monoclinic Y$_{4}$SiTe$_{2}$Se (No. 10) by r2SCAN+rVV10 → colour CIELAB (L*) 62, colour CIELAB (a*) 0.00, colour CIELAB (b*) 3, colour CIELAB (C*) 3
La8RuRh2 (C2/m) by r2SCAN → colour CIELAB (L*) 79, colour CIELAB (a*) 1, colour CIELAB (b*) 4, colour CIELAB (C*) 4
tetragonal LaNiAgSi$_{2}$ (No. 129) by r2SCAN → colour CIELAB (L*) 74, colour CIELAB (a*) 4, colour CIELAB (b*) 0.00, colour CIELAB (C*) 4
orthorhombic Ta$_{6}$NbMo$_{5}$ (No. 65) by r2SCAN → colour CIELAB (L*) 76, colour CIELAB (a*) 3, colour CIELAB (b*) 0.00, colour CIELAB (C*) 3
orthorhombic Au$_{2}$Zn$_{2}$Al (No. 59) by r2SCAN → colour CIELAB (L*) 89, colour CIELAB (a*) 0.00, colour CIELAB (b*) 14, colour CIELAB (C*) 14
tetragonal LaZnIn$_{3}$ (No. 119) by r2SCAN → colour CIELAB (L*) 82, colour CIELAB (a*) 1, colour CIELAB (b*) -1, colour CIELAB (C*) 1
MgNbRu2 (P4/mmm) by r2SCAN → colour CIELAB (L*) 81, colour CIELAB (a*) -2, colour CIELAB (b*) -3, colour CIELAB (C*) 4
cubic Ti$_{6}$IrGa (No. 200) by r2SCAN → colour CIELAB (L*) 81, colour CIELAB (a*) -2, colour CIELAB (b*) 7, colour CIELAB (C*) 7
LaYPd2In4 (Amm2) by r2SCAN → colour CIELAB (L*) 79, colour CIELAB (a*) -1, colour CIELAB (b*) 2, colour CIELAB (C*) 3
Au4InSb (Cm) by r2SCAN → colour CIELAB (L*) 86, colour CIELAB (a*) 2, colour CIELAB (b*) -1, colour CIELAB (C*) 2
monoclinic CuGeTe$_{4}$ (No. 12) by r2SCAN+rVV10 → colour CIELAB (L*) 92, colour CIELAB (a*) -2, colour CIELAB (b*) 11, colour CIELAB (C*) 11
Y3Rh7Zn2 (R-3m) by r2SCAN → colour CIELAB (L*) 83, colour CIELAB (a*) 1, colour CIELAB (b*) 3, colour CIELAB (C*) 3
tetragonal LuRhIn$_{5}$ (No. 123) by r2SCAN → colour CIELAB (L*) 81, colour CIELAB (a*) 1, colour CIELAB (b*) -1, colour CIELAB (C*) 1
tetragonal Rh$_{2}$ZnSn$_{2}$ (No. 127) by r2SCAN → colour CIELAB (L*) 76, colour CIELAB (a*) 1, colour CIELAB (b*) 11, colour CIELAB (C*) 11
tetragonal Sc$_{5}$Ni$_{2}$Te (No. 140) by r2SCAN → colour CIELAB (L*) 73, colour CIELAB (a*) 5, colour CIELAB (b*) 2, colour CIELAB (C*) 5
hexagonal Y$_{3}$Mg$_{3}$Ir$_{2}$Ga (No. 189) by r2SCAN → colour CIELAB (L*) 81, colour CIELAB (a*) 1, colour CIELAB (b*) 0.00, colour CIELAB (C*) 1
orthorhombic Sr$_{3}$Pd$_{2}$P$_{3}$ (No. 63) by r2SCAN → colour CIELAB (L*) 65, colour CIELAB (a*) 1, colour CIELAB (b*) -1, colour CIELAB (C*) 1
orthorhombic BaNiSn (No. 62) by r2SCAN → colour CIELAB (L*) 70, colour CIELAB (a*) 1, colour CIELAB (b*) 5, colour CIELAB (C*) 6
tetragonal Ti$_{2}$VZn (No. 123) by r2SCAN → colour CIELAB (L*) 75, colour CIELAB (a*) 1, colour CIELAB (b*) -1, colour CIELAB (C*) 2
C15 YIr$_{2}$ (No. 227) by r2SCAN → colour CIELAB (L*) 85, colour CIELAB (a*) 2, colour CIELAB (b*) 0.00, colour CIELAB (C*) 2
ScGaSi (Cmcm) by r2SCAN → colour CIELAB (L*) 80, colour CIELAB (a*) -3, colour CIELAB (b*) 3, colour CIELAB (C*) 4
Ni5B16 (Pmma) by r2SCAN → colour CIELAB (L*) 73, colour CIELAB (a*) 0.00, colour CIELAB (b*) 3, colour CIELAB (C*) 3
cubic Zr$_{2}$FeCu (No. 225) by r2SCAN → colour CIELAB (L*) 74, colour CIELAB (a*) 3, colour CIELAB (b*) 1, colour CIELAB (C*) 4
tetragonal LaMgIrGe$_{2}$ (No. 119) by r2SCAN → colour CIELAB (L*) 74, colour CIELAB (a*) 0.00, colour CIELAB (b*) 1, colour CIELAB (C*) 1
orthorhombic WMo$_{2}$Cr$_{3}$ (No. 65) by r2SCAN → colour CIELAB (L*) 82, colour CIELAB (a*) -2, colour CIELAB (b*) 2, colour CIELAB (C*) 3
monoclinic Ca$_{3}$Mg$_{2}$Ga$_{4}$ (No. 12) by r2SCAN → colour CIELAB (L*) 81, colour CIELAB (a*) -2, colour CIELAB (b*) 2, colour CIELAB (C*) 2
Y4MgZnAl2 (R-3m) by r2SCAN → colour CIELAB (L*) 80, colour CIELAB (a*) 2, colour CIELAB (b*) 0.00, colour CIELAB (C*) 2
LaCuH4 (P21/m) by r2SCAN → colour CIELAB (L*) 68, colour CIELAB (a*) 0.00, colour CIELAB (b*) 11, colour CIELAB (C*) 11
orthorhombic Ca$_{3}$Mg$_{11}$ (No. 71) by r2SCAN → colour CIELAB (L*) 91, colour CIELAB (a*) 0.00, colour CIELAB (b*) 1, colour CIELAB (C*) 1
cubic Sc$_{2}$RuAu (No. 225) by r2SCAN → colour CIELAB (L*) 71, colour CIELAB (a*) 2, colour CIELAB (b*) 1, colour CIELAB (C*) 2
hexagonal Sr$_{2}$Cu$_{2}$SbP (No. 187) by r2SCAN → colour CIELAB (L*) 74, colour CIELAB (a*) -1, colour CIELAB (b*) 3, colour CIELAB (C*) 3
orthorhombic Sc$_{6}$MgPt$_{5}$ (No. 71) by r2SCAN → colour CIELAB (L*) 72, colour CIELAB (a*) 6, colour CIELAB (b*) 16, colour CIELAB (C*) 17